Simulation summary

Crystal  Case  Method  Remark  +1/0 trap level above the valence band edge of 4H-SiC [eV]
regular C-C bond with added Cl near the SiO2/4H-SiC interface (polar faces, model 4)  1.1 Å inside 4H-SiC from interface 1, SiO2/4H-SiC on the (0001) Si face  TASK  one site in one model; a metastable level in HSE06; the passivant doesn't stay bonded at the defect; the defect moves or rebonds away from this site; the same calculation in HSE06 missed its lab check  1.10